First-principles data

formula, symmetry, functional, calculated least direct gap [eV]
Si₂Se₃, "C2, #5", r2SCAN, 2.15
PaFeSb, F-43m, HSE06, 0.69
Mg₂GeS₄, "Cmcm, #63", HSE06, 3.72
Ba2Sn, Fm-3m, r2SCAN, 0.33